{"compound": "NaBi2VO6", "space_group": "P21", "method": "r²SCAN", "E_f [eV per atom]": -1.9}
{"compound": "MgPdF6", "space_group": "#148", "method": "PBE", "K0 [GPa]": 30}
{"compound": "CsZn4TlSb4", "space_group": "#79", "method": "r²SCAN", "ρ_calc [g cm⁻³]": 6.57, "decomposition energy ΔEd (compound minus competing phases) [meV per atom]": 55, "atomisation energy per atom [eV per atom]": 2.04, "N(EF) [per eV per atom]": 0.51}
{"compound": "AuP", "space_group": "#142", "method": "r²SCAN", "calculated band gap Eg [eV]": 0.0}